We ran the study of adsorption in HSE06+D4 (starting from r2SCAN+rVV10's structures) on the (110) surface plane of GeSiS<sub>4</sub> (No. 82) and found that its adsorption energy of CO by HSE06+D4 is -0.32 eV.
We ran the study of adsorption in HSE06+D4 (starting from r2SCAN+rVV10's structures) on the (010) surface plane of Cs<sub>3</sub>GeSe<sub>3</sub> (No. 15) (slab: large) and found that its adsorption energy of CO by HSE06+D4 is -0.30 eV.
We ran the study of adsorption in HSE06+D4 (starting from r2SCAN+rVV10's structures) on the (001) surface of SbAsSe3 (Pnma) (slab: large) and found that its adsorption energy of CO by HSE06+D4 is -0.20 eV.
When the (023) surface plane of Nb<sub>2</sub>O<sub>5</sub> (No. 63) is calculated with the study of adsorption in HSE06+D4 (starting from r2SCAN's structures), the adsorption energy of CO by HSE06+D4 is -0.54 eV.
When the (211) surface plane of Hf<sub>4</sub>NiGa (No. 124) is calculated with the study of adsorption in HSE06+D4 (starting from r2SCAN's structures), the adsorption energy of CO by HSE06+D4 is -4.03 eV.
We ran the study of adsorption in HSE06+D4 (starting from r2SCAN's structures) on the (001) surface plane of MgZrBi (No. 129) and found that its adsorption energy of CO by HSE06+D4 is -0.62 eV.
We ran the study of adsorption in HSE06+D4 (starting from r2SCAN+rVV10's structures) on the (110) surface of Cs2SeS (Imm2) and found that its adsorption energy of CO by HSE06+D4 is -1.26 eV.
When the (110) surface plane of chalcopyrite CdSiAs<sub>2</sub> is calculated with the study of adsorption in HSE06+D4 (starting from r2SCAN's structures), the adsorption energy of CO by HSE06+D4 is -0.44 eV.
When the (110) surface plane of GeSi<sub>2</sub>Se<sub>6</sub> (No. 72) (slab: large) is calculated with the study of adsorption in HSE06+D4 (starting from r2SCAN+rVV10's structures), the adsorption energy of CO by HSE06+D4 is -0.16 eV.
When the (10-1) surface plane of SiTeS (No. 12) (slab: large) is calculated with the study of adsorption in HSE06+D4 (starting from r2SCAN+rVV10's structures), the adsorption energy of CO by HSE06+D4 is -0.14 eV.